First-principles data

Calculations on Sc3ZnO [Pm-3m, No. 221] with r2SCAN yield a density of states within about 0.4 eV of the Fermi level of 0.436 states/eV per atom, a shear modulus (Hill average) of 83.50 GPa, a Young's modulus (Hill average) of 199.4 GPa, an elastic constant C11 of 222.3 GPa, an elastic constant C12 of 51.94 GPa and an elastic constant C44 of 82.40 GPa. Calculations on Se substituting for Te in LaYBiTe [R3m] (1 in 7) with PBEsol yield a density of states within about 0.4 eV of the Fermi level of 0.461 states/eV per atom. With HSE06, we obtain for Tl_i[0] in FrTl2In [P21/m, No. 11] (32-atom cell) a density of states within about 0.4 eV of the Fermi level of 0.404 states/eV per atom. With AM05, we obtain for Fe8Pt [I4/mmm] a density of states within about 0.4 eV of the Fermi level of 0.807 states/eV per atom, a spin polarisation near the Fermi level of -19.41 % and a largest spin moment on one atom of 2.658 μB.